Simulation summary

PBEsol ΔSCF on r2SCAN+rVV10 geometries predicts that an N atom (bonded to 2 C and Hf, and to Hf of the surface) of intact adsorbed HfCp(NMe2)3 on amorphous HfO2 with 6.7 OH per nm² (coverage 0.84 per nm²) (remark: not checked against measurements; one small patch, and a learned potential made the glass; at best metastable, as a reacted form is lower; a bond of the surface opens) has a core-level N 1s binding-energy shift (relative to N bonded to 2 C and Hf in gaseous HfCp(NMe2)3, a mean over 3 such atoms) of -0.21 eV.